At the G0W0@r2SCAN+U with spin-orbit coupling level, ScV2O6 (Cm) (start: r²SCAN+U) shows a band gap by G0W0 from r2SCAN+U with spin-orbit coupling of 1.38 eV and a splitting of the conduction edge between the spins by G0W0 from r2SCAN+U with spin-orbit coupling of 0.06 eV.